Computed values

Formula & Method & Remark & Result \\
\hline
a-HfSiO₄ covered by Bi₃Ta & DFT-r2SCAN & a learned potential made the glass & work function of the metal surface exposed by separating the interface 4.058 eV; rigid work of separation 0.139 J/m² \\
amorphous Ho0.6Sc0.4O1.5 on 4H-SiC & DFT-r2SCAN & a learned potential made the glass & density of the insulating layer 6.745 g/cm³; high-frequency dielectric constant of the insulator 3.935 \\